hexagonal Y$_3$NiAl$_3$Ge$_2$ [P$\bar{6}$2m, No. 189] was studied in r2SCAN, where its DOS near E$_F$ (about ±0.2 eV) equals 0.472 states/eV per atom. Within r²SCAN+rVV10, a 2D slab of monoclinic RhMnSe$_4$ [P2/m, No. 10] (number of layers: 1) is found to have a DOS near E$_F$ (about ±0.2 eV) of 0.487 states/eV per atom, a spin polarization near the Fermi level of 6.26 % and a maximum atom-resolved spin moment of 3.242 Bohr magnetons. Within PBEsol, cubic DyAl$_3$ (111) [Pm$\bar{3}$m, No. 221] (7.3 Å thick) is found to have a DOS near E$_F$ (about ±0.2 eV) of 2.063 states/eV per atom, a spin polarization near the Fermi level of -65.27 % and a maximum atom-resolved spin moment of 4.793 Bohr magnetons. Within r²SCAN+SOC, tetragonal Ba$_2$O (100) [P4/nmm, No. 129] (5.1 Å thick) is found to have a DOS near E$_F$ (about ±0.2 eV) of 1.086 states/eV per atom.